First-principles data

[DFT-PBEsol] Zn₅S₂Se₂Te (Imm2), (1 0 0) slab, 6.0 Å thick: surface energy = 0.4 J/m²
[DFT-PBEsol] W₃Nb₂ (C2/m), (1 1 0) slab, 4.3 Å thick: surface energy = 3.3 J/m²
[PBE+D3] Al₄GaAs₅ (I4̄), (1 0 0) slab, 18.0 Å thick (remark: doubtful: it includes the strain energy of another functional's geometry): surface energy = 1.4 J/m²
[LAK] GaAlP2 (P3m1), (11-20) surface, 5.8 Å film (remark: doubtful: it includes the strain energy of another functional's geometry): surface energy = 1.0 J/m²